Simulation summary

- AgBa₄MgSn₄ in Cm, #8: vdW-DF2 density of electronic states g(E) within roughly 0.2 eV on either side of the Fermi level 0.476 states/eV per atom
- InMnNb₆ in Pm3̄, #200: DFT (PBEsol) bulk modulus K 189 GPa
- Au₇Ca₂LuP₃ in I4̄m2, #119: DFT (PBEsol) density of electronic states g(E) within roughly 0.4 eV on either side of the Fermi level 0.368 states/eV per atom
- FeO₆PbSr₂ in I4/m, #87: LDA+SOC (remark: not the ground state) density of electronic states g(E) within roughly 0.2 eV on either side of the Fermi level 0.439 states/eV per atom, largest local spin magnetic moment μ_spin 2.361 μB, maximum absolute m_orb over all atomic sites 0.024 μB
- MgNOSc in Pbcm, #57: DFT (r2SCAN) elastic Debye temperature θD 662.9 K
- Ag₃CoTi₄ in P4/mmm, #123: DFT (r2SCAN) density of electronic states g(E) within roughly 0.2 eV on either side of the Fermi level 0.883 states/eV per atom, spin polarisation near the Fermi level 27.80 %, largest local spin magnetic moment μ_spin 1.330 μB
- C10H10Br4N2Pt in C2/m: rVV10 mean bond length between the Br site and its 5 nearest neighbours 2.772 Å
- Sc4C2SbAs in P-6m2: TPSS (remark: doubtful: it includes the strain energy of another functional's geometry) E_form -0.93 eV per atom